Calculated properties

SOGGA predicts that the (100) surface of BaCaGe (Pnma) (8.5 Å film) (remark: doubtful: it includes the strain energy of another functional's geometry) has a surface energy of 0.9 J/m2. HSE03 predicts that the (100) surface of Mn2Zr2CGe2 (I4/mmm) (7.6 Å film) (remark: doubtful: it includes the strain energy of another functional's geometry) has a surface energy of 1.7 J/m2. SG4 predicts that the (10-10) face of Hf₃IrAu₂Al₃ (#189) (film thickness 5.8 Å) (remark: doubtful: it includes the strain energy of another functional's geometry) has a surface energy of 2.2 J/m2. PET-OMAD-S (machine-learned potential) predicts that the (110) face of ZrNbRu₂ (#225) (film thickness 6.7 Å) has a surface energy of 2.1 J/m2. WC predicts that the (11-20) face of RuCoCu₂Al₆ (#156) (film thickness 8.2 Å) (remark: doubtful: it includes the strain energy of another functional's geometry) has a surface energy of 1.8 J/m2. HSE06 predicts that the (100) face of Sc₂CoAl₄Ge₂ (#139) (film thickness 8.0 Å) (remark: doubtful: it includes the strain energy of another functional's geometry) has a surface energy of 1.6 J/m2. PET-OMat-S (machine-learned potential) predicts that the (100) face of Sc₂Cu₂Sn (#65) (film thickness 8.3 Å) has a surface energy of 1.5 J/m2. PET-OMat-S (machine-learned potential) gives the (100) face of TaMo₂B₂ (#127) (film thickness 12.1 Å) a surface energy of 2.8 J/m2. r2SCAN predicts that the (10-10) surface of kotulskite (PdTe) (P63/mmc) (3.6 Å film) has a surface energy of 0.4 J/m2. PET-MAD-S 1.6 (machine-learned potential) predicts that the (10-10) face of Zr₃Rh₂AuAl₃ (#189) (film thickness 6.3 Å) has a surface energy of 2.1 J/m2. r2SCAN gives the (110) face of TiCo₂Si (#225) (film thickness 8.0 Å) a surface energy of 2.4 J/m2. PET-OMat-S (machine-learned potential) predicts that the (100) face of Ruddlesden–Popper NaPrTiO₄ (film thickness 9.3 Å) has a surface energy of 0.8 J/m2. SevenNet-0 (machine-learned potential) gives the (110) face of TiVCrMn (#99) (film thickness 10.2 Å) a surface energy of 2.4 J/m2. r2SCAN predicts that the (010) face of Sc₃Zn₄Al₂ (#12) (film thickness 8.6 Å) has a surface energy of 1.6 J/m2. r2SCAN gives the (10-11) surface of Ni2Se3 (R-3c) (5.0 Å film) a surface energy of 0.5 J/m2. SevenNet-0+D3(BJ) (machine-learned potential) predicts that the (010) face of Ba₃MgGe₂ (#72) (film thickness 7.7 Å) has a surface energy of 0.3 J/m2. HSE06 predicts that the (10-10) surface of Ti2SnO6 (P-31m) (13.0 Å film) has a surface energy of 1.8 J/m2. HISS predicts that the (110) surface of CsVCl6 (F-43m) (17.7 Å film) (remark: doubtful: it includes the strain energy of another functional's geometry) has a surface energy of 0.0 J/m2. HSE06 predicts that the (0001) face of In₂Se (diindium selenide) (#164) (film thickness 11.1 Å) (remark: doubtful: it includes the strain energy of another functional's geometry) has a surface energy of 0.2 J/m2. PBEsol predicts that the (100) face of CaNi₄Ge₆ (#121) (film thickness 9.4 Å) has a surface energy of 1.3 J/m2. LDA predicts that the (110) face of HfMoN (#129) (film thickness 9.0 Å) (remark: doubtful: it includes the strain energy of another functional's geometry) has a surface energy of 2.4 J/m2. r2SCAN+rVV10 predicts that the (10-11) face of Ta₆Ni₇ (#166) (film thickness 8.2 Å) has a surface energy of 3.3 J/m2. HISS gives the (110) surface of VPtGa (I4mm) (9.8 Å film) (remark: doubtful: it includes the strain energy of another functional's geometry) a surface energy of 1.9 J/m2. r2SCAN gives the (0001) face of Fr₃As (#194) (film thickness 17.0 Å) a surface energy of 0.1 J/m2.